Calculated properties

compound  space group  system  functional  result
Sn$_{16}$Zn$_{15}$RhSb$_{32}$  P-4  -  HSEsol  net magnetic moment μ 0.00 Bohr magnetons per atom
BaYAgSe3  Cmcm  (010) surface  r²SCAN  surface formation energy 0.56 J/m^2
Al$_{16}$InSb$_{15}$O$_{48}$  R3  -  optB86b-vdW  net magnetic moment μ 0.00 Bohr magnetons per atom
(10-1) ZnCsBr$_{3}$ surface  C2/c  -  r²SCAN+rVV10  adsorption energy of CO calculated with this run's functional -0.19 eV